Nd₂PdPtO₅ (space group P4₁) / r²SCAN / heat of formation: -2.3 eV per atom
KBaYMoO₆ (space group F-43m), temperature: 300 / Boltzmann equation in r²SCAN / isotropic average of the lattice thermal conductivity tensor at 300 K (Boltzmann transport, r2SCAN meta-GGA): 3.06 W m-1 K-1 / lowest directional κ_L at 300 K (r2SCAN, phonon BTE): 3.06 W m-1 K-1 / lattice thermal conductivity anisotropy ratio κ_max/κ_min at 300 K (BTE, r2SCAN): 1.00 / mean phonon Γ/ω at 300 K (r2SCAN BTE): 3.84 % / off-diagonal share of the lattice thermal conductivity at 300 K from r2SCAN Boltzmann transport: 16.51 %
Ca₂ZrSnN₄ (space group R-3m) / HSE06 with spin-orbit coupling where it matters, over all directions / average electron effective mass: 0.51 m₀
Hg₂GeSe₄ (space group I-42m) / an optimally tuned hybrid (PBE-based, with a spin-orbit correction) / offset of the lowest direct gap above the band gap, calculated with the optimally tuned hybrid: 0.00 eV
Ta2Ni4Pt (space group C2/m) / r²SCAN / shear modulus: 88 GPa / Young's modulus E: 236 GPa
SrPbCu₄O₄ (space group P2₁/c) / r²SCAN+U / V/N: 15 Å3/atom
Sb₅Se₈ (space group F-43m) / r²SCAN+rVV10 / plasma frequency along the a axis: 1.12 eV / intraband plasma frequency for b-axis polarisation: 1.12 eV / plasma frequency for light polarized along c: 1.12 eV / maximum directional plasma frequency ω_p,max: 1.12 eV
Cs₄CoTiO₆ (space group C2/m) / r²SCAN+U / net magnetic moment μ: 0.0 μB per atom
KAsS2 (space group Cc) / r²SCAN+rVV10 / V/N: 27 Å3/atom
SrAu₂Sn₂ (space group I4/mmm) / r²SCAN / computed energy band gap: 0.0 eV
LiGa₆Ge (space group R-3m), non-spin-polarized / r²SCAN+rVV10 / density ρ: 5.12 g/cm3 / atomisation energy per atom: 3.10 eV per atom
nitrosonium tetrafluoroborate (space group P2₁2₁2₁) / r²SCAN+D3 / density ρ: 2.42 g/cm3 / energy relative to the most stable decomposition products: -75 meV atom⁻¹; vs experiment: (NO)(BF4) (orthorhombic, Pnma): density 2.185 g/cm³